When monoclinic lithium manganese(III) oxide (ion: Li, by: vacancy, directions: 1) is calculated with a learned potential (on structures that it relaxed and DFT didn't), the diffusion barrier of lithium vacancies along the easiest route, computed with a machine-learning force field (MLFF) is 0.54 eV.